Q: What does r²SCAN give for LiPrSn2 in Cmcm?
A: The small-sphere absorption in water over the 400–700 nm range is 14 μm²/μm³ and the small-sphere absorption in water over the 700–1350 nm range is 4.9 μm²/μm³.